DFT results

Compound, Symmetry, Case, Theory, Result
Hf4C2N, C2/m, -, r2SCAN, net magnetic moment 0.00 μB per atom
CuBe3AlO5, P3m1, (11-21) surface, r2SCAN, surface energy 1.89 J/m²
Sc3BO2, P63/mmc, -, r2SCAN, bulk modulus 156 GPa
Cu2Si5O11, P2221, -, r2SCAN+U+rVV10, net magnetic moment 0.00 μB per atom
Y2Si3, Cmcm, (010) face, r2SCAN, adsorption energy of whole N2 in r2SCAN -0.73 eV
GaIn2O4, Fd-3m, -, r2SCAN, formation energy -1.64 eV per atom
Li4Ba6Sr6Ag2Sc6Hf3O24Te6, Immm, -, HSE06, calculated band gap 3.06 eV
Cu3RhMg2, P63/mmc, -, r2SCAN, bulk modulus 117 GPa
Ni2SbTe2, P63/mmc, -, r2SCAN+rVV10, density 7.86 g/cm³; energy above competing phases -29 meV/atom; cohesive energy 3.78 eV/atom; states at Fermi level 0.43 per eV per atom
Sn2Rh2Mg, P-3m1, "(11-20) face, sites: 2", "RPA, on RPBE's structures", adsorption energy of CO in the RPA -1.27 eV
V12Ag11IF72, Pm, -, r2SCAN, formation energy -2.53 eV per atom
FeW4N70Br, P1, -, r2SCAN+rVV10, shear modulus 6 GPa; Young's modulus 16 GPa